Computed values

Within SevenNet-l3i5 (machine-learned potential), the silver copper selenide Ag₃CuSe₂ (space group R32) is found to have a formation energy per atom of -0.07 eV atom⁻¹. Within rVV10, C2N4O4Se3 (space group C2/c) (remark: doubtful) is found to have a CBM effective mass of 1.91 m_e. the Ta-Ti-Nb-Pd compound TaTiNb₅Pd (space group Immm) (uniaxial strain ∥ [100]: +1.2%) was studied in BEEF-vdW, where its density of states N(E) averaged over approximately E_F ± 0.2 eV equals 1.380 states/eV per atom, its ΔE vs. the undeformed cell equals 0.979 meV per atom and its uniaxial stress (tension positive) equals 1.403 GPa. Within N12, the copper zirconium sulfide Cu₂ZrS₃ (space group Cc) (remark: doubtful: it includes the strain energy of another functional's geometry) is found to have a formation energy per atom of -0.72 eV atom⁻¹.